Relaxed structures from a DFT study of the aqueous equilibrium [Fe(H2O)6]²⁺ + Br⁻ ⇌ [FeBr(H2O)5]⁺ + H2O

They can include metastable forms and fragments. Learned potentials proposed many of the starting structures.

A dissolved species (1 Br, 1 Fe, 10 H and 5 O atoms, charge +1, quintet), relaxed in B3LYP-D4 in a continuum of water:
17
pbc="F F F"
Fe -0.057 0.257 -0.175
Br -0.241 2.168 -1.822
O -1.716 -0.842 -1.161
O 1.531 1.076 1.077
O -0.05 -1.502 1.134
O -1.471 1.009 1.31
O 1.451 -0.89 -1.264
H 1.136 -1.307 -2.083
H -2.028 -0.399 -1.967
H 1.432 2.004 1.341
H -0.237 -1.317 2.069
H -1.329 1.924 1.601
H 2.254 -0.408 -1.518
H 2.431 1.007 0.719
H 0.783 -2.001 1.132
H -1.481 -1.741 -1.445
H -2.407 0.963 1.054

A dissolved species (1 Br, 1 Fe, 8 H and 4 O atoms, charge +1, quintet), relaxed in B3LYP-D4 in a continuum of water:
14
pbc="F F F"
Fe 0.397 -0.088 0.173
Br 2.694 -0.463 0.919
O -0.071 1.84 1.028
O -1.168 -0.762 1.413
O -0.021 -1.871 -0.973
O 0.084 0.896 -1.669
H -0.021 1.915 1.995
H 0.419 2.604 0.682
H -1.762 -0.119 1.835
H -1.723 -1.512 1.145
H 0.513 -2.004 -1.773
H 0.008 -2.718 -0.499
H 0.32 0.454 -2.501
H 0.33 1.829 -1.774

A dissolved species (1 Br, 1 Fe, 10 H and 5 O atoms, charge +1, quintet), relaxed in B3LYP-D4 in a continuum of water:
17
pbc="F F F"
Fe -0.069 -0.179 0.309
Br -0.432 -1.53 2.417
O 0.159 0.824 -1.631
O -1.847 1.077 0.459
O 1.859 -1.037 -0.258
O 1.058 1.472 1.185
O -1.19 -1.656 -0.905
H 1.066 1.083 -1.863
H -0.374 1.629 -1.733
H -2.019 1.478 1.326
H -2.681 0.649 0.205
H 1.808 -1.826 -0.822
H 2.447 -1.284 0.474
H 1.72 1.229 1.853
H 0.526 2.173 1.595
H -0.95 -2.584 -0.753
H -1.08 -1.517 -1.859

A dissolved species (1 Br, 1 Fe, 10 H and 5 O atoms, charge +1, quintet), relaxed in B3LYP-D4 in a continuum of water:
17
pbc="F F F"
Fe 0.264 -0.195 0.296
Br 1.549 -1.613 1.954
O 1.698 -0.332 -1.344
O -1.346 0.187 1.76
O -1.019 1.016 -1.016
O -0.867 -1.818 -0.642
O 1.18 1.717 0.78
H 1.66 0.384 -1.999
H 1.681 -1.153 -1.861
H -2.125 0.611 1.365
H -1.688 -0.59 2.231
H -0.721 1.933 -1.131
H -1.152 0.673 -1.914
H -1.72 -2.019 -0.224
H -0.402 -2.669 -0.693
H 2.148 1.737 0.839
H 0.863 2.131 1.599

A dissolved species with 12 outer waters (1 Br, 1 Fe, 34 H and 17 O atoms, charge +1, quintet), relaxed in B3LYP-D4 in a continuum of water:
53
pbc="F F F"
Fe 0.052 0.287 0.76
Br 0.002 2.423 -0.962
O -1.64 -0.603 -0.271
O 1.69 1.1 1.879
O -0.04 -1.476 2.189
O -1.257 1.235 2.142
O 1.423 -0.817 -0.428
H 1.09 -1.195 -1.284
H -1.631 -0.477 -1.252
H 2.319 0.45 2.285
H -0.102 -1.219 3.122
H -1.058 2.201 2.23
H 2.284 -0.353 -0.632
H 2.246 1.759 1.409
H 0.783 -2.015 2.108
H -1.733 -1.576 -0.083
H -2.201 1.173 1.865
O -3.65 0.826 0.872
H -3.082 0.17 0.398
H -4.431 0.343 1.183
O -0.618 3.881 2.05
H -0.314 3.799 1.125
H 0.181 4.106 2.553
O -3.851 1.178 -3.375
H -4.609 0.598 -3.206
H -3.786 1.759 -2.575
O 0.447 -1.925 -2.695
H -0.282 -1.31 -2.943
H 1.037 -1.968 -3.463
O 3.771 0.388 -0.842
H 4.014 0.471 -1.777
H 3.65 1.311 -0.522
O -0.04 -4.25 -1.271
H 0.823 -4.533 -0.933
H 0.15 -3.455 -1.822
O 3.084 2.837 0.228
H 2.314 3.142 -0.289
H 3.606 3.628 0.431
O -3.439 2.729 -1.138
H -2.464 2.784 -1.123
H -3.644 2.114 -0.397
O -1.427 0.039 -2.925
H -2.329 0.369 -3.178
H -0.923 0.843 -2.698
O -1.721 -3.137 0.6
H -1.175 -2.783 1.33
H -1.086 -3.6 0.001
O 3.378 -0.729 2.981
H 4.305 -0.542 2.771
H 3.147 -1.524 2.449
O 2.269 -2.677 1.399
H 2.412 -3.602 1.15
H 2.059 -2.181 0.574
